Simulation summary

When a neutral In vacancy (6-fold site) in MgSnIn4Se8 (#160) (28 atoms per supercell, pure elements as reference) is calculated with optB88-vdW (remark: doubtful: it includes the strain energy of another functional's geometry), the formation enthalpy is 1.40 eV.
We ran MS-B86bl on a neutral Se vacancy in ScGeSe (#129) (24 atoms per supercell, pure elements as reference) (remark: doubtful: it includes the strain energy of another functional's geometry) and found that its formation enthalpy is 2.03 eV.
We ran HSE06 on Rh at the Nb position in anti-NiAs-type NbN (site fraction 1/18) and found that its substitution energy is 4.03 eV.
We ran r2SCAN on the (11-20) Ti2AgAl3 surface (#156) (4.4 Å slab) and found that its calculated E_gap is 0.00 eV.
We ran r2SCAN+SOC on a neutral Nb-on-Pd antisite (site 2 of 5) in NbPd14Au (#123) (32 atoms per supercell, pure elements as reference) and found that its formation enthalpy is -1.26 eV.
When V3Zn3Al (#176) is calculated with r2SCAN, the density of states within about 0.4 eV of the Fermi energy is 0.611 states/eV per atom.
We ran rMS-RPBEl on As at the Se position in BeSe (#164) (site fraction 1/18) (remark: doubtful: the moment doesn't fit the electron count, so bands are partly filled on this k-mesh) and found that its net spin magnetisation per cell is 0.776 μB and its max. atomic spin moment ms is 0.150 μB.
We ran HSE03 on HfTaS2Se2 (#164) and found that its density of states within about 0.4 eV of the Fermi energy is 0.287 states/eV per atom.
When CdHgSSe (P3m1) is calculated with PBEsol (remark: without LO-TO splitting), the highest Γ-point phonon frequency is 250 cm-1.
When MgRh2Pt (#123) is calculated with PBEsol, the density of states within about 0.4 eV of the Fermi energy is 0.873 states/eV per atom.
We ran PBEsol on a neutral Si vacancy (site 2 of 2) in Sn3Ge9Si2 (#1) (28 atoms per supercell, pure elements as reference) and found that its formation enthalpy is 1.42 eV.
We ran r2SCAN+rVV10 on Sb at the Sn position (site 1 of 3) in Sn3PtS4Se4 (#156) (site fraction 1/9) and found that its unit-cell edge length a is 3.713 Å, its unit-cell edge length c is 23.57 Å, its ⟨d⟩ from the doped site to its 6 NNs is 2.725 Å and its relative variation of the volume per atom is 0.512 %.